Calculated properties

RaSnTeO₆ (P312, No. 149) | DFT (r2SCAN) | EFG tensor eigenvalue Vzz for O: 10.3 ×10²¹ V/m² | EFG asymmetry parameter η at the O site: 0.64 | unsigned quadrupole coupling constant (QCC) of O: 6.39 MHz | maximum oxygen nuclear quadrupole resonance (NQR) frequency: 1.80 MHz
Ba5(PO4)3Cl (P63/m) | DFT (r2SCAN) | EFG tensor eigenvalue Vzz for P: 0.58 ×10²¹ V/m² | EFG asymmetry parameter η at the P site: 0.13 | EFG tensor eigenvalue Vzz for Cl: 2.66 ×10²¹ V/m² | EFG asymmetry parameter η at the Cl site: 0.00 | unsigned quadrupole coupling constant (QCC) of Cl: 5.26 MHz | maximum chlorine nuclear quadrupole resonance (NQR) frequency: 2.63 MHz
CuAlCr4Te8 (F-43m) | r²SCAN+rVV10 | EFG tensor eigenvalue Vzz for Cu: 0.062 ×10²¹ V/m² | EFG asymmetry parameter η at the Cu site: 0.00 | unsigned quadrupole coupling constant (QCC) of Cu: 0.329 MHz | maximum copper nuclear quadrupole resonance (NQR) frequency: 0.164 MHz | EFG tensor eigenvalue Vzz for Al: 0.006 ×10²¹ V/m² | EFG asymmetry parameter η at the Al site: 0.00
Sc₁₁Cu₄In₉ (Cmmm, No. 65) | DFT (r2SCAN) | EFG tensor eigenvalue Vzz for Cu: 0.40 ×10²¹ V/m² | EFG asymmetry parameter η at the Cu site: 0.80 | unsigned quadrupole coupling constant (QCC) of Cu: 2.15 MHz | maximum copper nuclear quadrupole resonance (NQR) frequency: 1.18 MHz
C12H19Ga (P-1) | r²SCAN+rVV10 | EFG tensor eigenvalue Vzz for Ga: 36.3 ×10²¹ V/m² | EFG asymmetry parameter η at the Ga site: 0.14 | unsigned quadrupole coupling constant (QCC) of Ga: 150 MHz | maximum gallium nuclear quadrupole resonance (NQR) frequency: 75.3 MHz
La₃FeWO₆S₃ (P6₃/m, No. 176) | DFT (r2SCAN) | EFG tensor eigenvalue Vzz for W: -48.3 ×10²¹ V/m² | EFG asymmetry parameter η at the W site: 0.00 | EFG tensor eigenvalue Vzz for O: 3.73 ×10²¹ V/m² | EFG asymmetry parameter η at the O site: 0.87 | unsigned quadrupole coupling constant (QCC) of O: 2.31 MHz | maximum oxygen nuclear quadrupole resonance (NQR) frequency: 0.624 MHz
TmNiC₂ (Amm2, No. 38) | DFT (r2SCAN) | EFG tensor eigenvalue Vzz for Ni: -0.74 ×10²¹ V/m² | EFG asymmetry parameter η at the Ni site: 0.06 | unsigned quadrupole coupling constant (QCC) of Ni: 2.89 MHz | maximum nickel nuclear quadrupole resonance (NQR) frequency: 1.44 MHz | EFG tensor eigenvalue Vzz for C: -2.61 ×10²¹ V/m² | EFG asymmetry parameter η at the C site: 0.24
K₂SCl₆ (Fm3̄m, No. 225) | r²SCAN+rVV10 | EFG tensor eigenvalue Vzz for K: 0.00 ×10²¹ V/m² | EFG tensor eigenvalue Vzz for S: 0.00 ×10²¹ V/m² | EFG tensor eigenvalue Vzz for Cl: 23.9 ×10²¹ V/m² | EFG asymmetry parameter η at the Cl site: 0.00 | unsigned quadrupole coupling constant (QCC) of Cl: 47.2 MHz | maximum chlorine nuclear quadrupole resonance (NQR) frequency: 23.6 MHz
LaNiIrO6 (P312) | r²SCAN+U | EFG tensor eigenvalue Vzz for La: -11.2 ×10²¹ V/m² | EFG asymmetry parameter η at the La site: 0.02 | unsigned quadrupole coupling constant (QCC) of La: 55.7 MHz | maximum lanthanum nuclear quadrupole resonance (NQR) frequency: 11.9 MHz | EFG tensor eigenvalue Vzz for Ni: 6.62 ×10²¹ V/m² | EFG asymmetry parameter η at the Ni site: 0.01
RhPt₅Zn₆ (P2/m, No. 10) | DFT (r2SCAN) | EFG tensor eigenvalue Vzz for Rh: 6.58 ×10²¹ V/m² | EFG asymmetry parameter η at the Rh site: 0.14
UNiAl (P-62m) | DFT (r2SCAN) | EFG tensor eigenvalue Vzz for Al: -0.53 ×10²¹ V/m² | EFG asymmetry parameter η at the Al site: 0.78 | unsigned quadrupole coupling constant (QCC) of Al: 1.89 MHz | maximum aluminum nuclear quadrupole resonance (NQR) frequency: 0.517 MHz
C9H11NO3S (P21/m) | r²SCAN+rVV10 | EFG tensor eigenvalue Vzz for N: -7.14 ×10²¹ V/m² | EFG asymmetry parameter η at the N site: 0.34 | unsigned quadrupole coupling constant (QCC) of N: 3.53 MHz | maximum nitrogen nuclear quadrupole resonance (NQR) frequency: 2.94 MHz | EFG tensor eigenvalue Vzz for S: -19.0 ×10²¹ V/m² | EFG asymmetry parameter η at the S site: 1
La₂ONBr (C2/m, No. 12) | DFT (r2SCAN) | EFG tensor eigenvalue Vzz for O: -0.29 ×10²¹ V/m² | EFG asymmetry parameter η at the O site: 0.57 | unsigned quadrupole coupling constant (QCC) of O: 0.179 MHz | maximum oxygen nuclear quadrupole resonance (NQR) frequency: 0.051 MHz | EFG tensor eigenvalue Vzz for N: 1.74 ×10²¹ V/m² | EFG asymmetry parameter η at the N site: 0.71
GeVMoO6 (Pc) | r²SCAN+U | EFG tensor eigenvalue Vzz for Ge: 2.90 ×10²¹ V/m² | EFG asymmetry parameter η at the Ge site: 0.41 | unsigned quadrupole coupling constant (QCC) of Ge: 13.7 MHz | maximum germanium nuclear quadrupole resonance (NQR) frequency: 2.26 MHz | EFG tensor eigenvalue Vzz for V: 7.84 ×10²¹ V/m² | EFG asymmetry parameter η at the V site: 0.22
Hf2Al3 (P4/m) | DFT (r2SCAN) | EFG tensor eigenvalue Vzz for Hf: -11.9 ×10²¹ V/m² | EFG asymmetry parameter η at the Hf site: 0.68 | unsigned quadrupole coupling constant (QCC) of Hf: 972 MHz | maximum hafnium nuclear quadrupole resonance (NQR) frequency: 198 MHz
LaMnCoP₂ (I4̄m2, No. 119) | DFT (r2SCAN) | EFG tensor eigenvalue Vzz for La: -2.40 ×10²¹ V/m² | EFG asymmetry parameter η at the La site: 0.11 | unsigned quadrupole coupling constant (QCC) of La: 11.9 MHz | maximum lanthanum nuclear quadrupole resonance (NQR) frequency: 2.56 MHz | EFG tensor eigenvalue Vzz for Mn: 0.91 ×10²¹ V/m² | EFG asymmetry parameter η at the Mn site: 0.31